Simulation summary

1. amorphous phase of InGaZnO4 (3 K/ps quench), Zn atom (neighbours O at 1.95, 2.00 and 2.05 Å; H at 1.75 Å; nearest metal Ga at 2.94 Å; 1.75 Å from the defect) at an O vacancy holding one H (charge +1; as H on metal; the missing O was bonded to 3 In and 1 Zn; nearest metals Zn at 2.0 Å, In at 2.0 Å, In at 2.7 Å, In at 3.1 Å and Ga at 3.3 Å): LAK ΔSCF on r2SCAN geometries (remark: not checked against measurements; a learned potential made the glass; without the cell's charged background, about 0.2 eV higher per unit of positive charge) Zn 2p BE shift vs. mean Zn BE of the defect-free film 0.13 eV